First-principles data

CCSD(T)//ωB97X-D3(BJ) run on gaseous Si(iPr)Cl2, name: dichloro(isopropyl)silicon (remark: not checked against measurements) finished: IP_vert = 8.19 eV, adiabatic ionisation energy = 7.10 eV, vertical EA = 1.36 eV, E(neutral) − E(anion) at the anion's equilibrium geometry = 2.99 eV
PBE0-D3(BJ)//ωB97X-D3(BJ) run on gaseous SnI2, name: tin diiodide (remark: not checked against measurements) finished: IP_vert = 8.73 eV, IP_ad (cation rearranges during geometry optimization) = 8.63 eV, adiabatic electron affinity EA_ad = 1.91 eV
r²SCAN-D4//ωB97X-D3(BJ) run on gaseous GeCl, name: chlorogermylidyne radical (remark: not checked against measurements) finished: IP_vert = 7.58 eV, adiabatic ionisation energy = 7.48 eV, vertical EA = 1.25 eV, adiabatic electron affinity EA_ad = 1.40 eV, E(neutral) − E(anion) at the anion's equilibrium geometry = 1.54 eV
r²SCAN-D4//ωB97X-D3(BJ) run on gaseous HfEt(NMe2)2, name: bis(dimethylamido)(ethyl)hafnium (remark: not checked against measurements) finished: IP_vert = 5.81 eV, IP_ad (cation rearranges during geometry optimization) = 5.33 eV, vertical EA = 0.09 eV
B2GP-PLYP-D3(BJ)//ωB97X-D3(BJ) run on gaseous Si(NHtBu), name: (tert-butylamido)silicon (remark: not checked against measurements) finished: IP_vert = 6.33 eV, adiabatic ionisation energy = 6.21 eV
r²SCAN-D4//ωB97X-D3(BJ) run on gaseous AlI2, name: aluminium diiodide (remark: not checked against measurements) finished: IP_vert = 8.04 eV, vertical EA = 1.75 eV, adiabatic electron affinity EA_ad = 2.41 eV, E(neutral) − E(anion) at the anion's equilibrium geometry = 2.77 eV
B2GP-PLYP-D3(BJ)//ωB97X-D3(BJ) run on gaseous VOF2, name: difluorooxovanadium (remark: not checked against measurements) finished: IP_vert = 10.08 eV, adiabatic ionisation energy = 9.84 eV, vertical EA = 1.47 eV, adiabatic electron affinity EA_ad = 1.95 eV
CCSD(T)//ωB97X-D3(BJ) run on gaseous GaH3(NMe3), name: trihydrido(trimethylamine)gallium (remark: not checked against measurements) finished: IP_vert = 9.83 eV, adiabatic ionisation energy = 8.75 eV